N on O's site with added F near the interface of amorphous SiO2 on amorphous InGaZnO4 (model 2), 3.5 Å into the amorphous InGaZnO4 from interface 1 | hybrid DFT (HSE06) (remark: one site in one model; includes a wider rearrangement of the stack; an unsure charge correction; not checked against measurements) | binding energy (positive if bound) relative to interstitial F 7.0 Å into the amorphous InGaZnO4 (Fermi level at mid-gap of amorphous InGaZnO4): 0.72 eV